Computed values

According to DFT-r2SCAN, an O atom (neighbours Ga at 1.85 Å (which has 4 O), Zn at 1.97 Å (4 O), Zn at 1.98 Å (4 O); 6.16 Å from the defect) at an O vacancy holding one H (charge 0; as H on metal; the missing O was bonded to 3 In and 1 Zn; nearest metals In at 2.1 Å, Zn at 2.3 Å, In at 2.5 Å, In at 2.8 Å and Ga at 3.0 Å) in amorphous InGaZnO4 (remark: not checked against measurements; a learned potential made the glass; this form is never the stable one in HSE06) has an A_iso(¹⁷O) of -66.9 MHz, a ¹⁷O hyperfine coupling Axx (smallest-magnitude principal value) of -56.1 MHz, a ¹⁷O HFC tensor principal value of intermediate magnitude of -56.5 MHz and a largest-magnitude ¹⁷O A-tensor principal component of -88.3 MHz.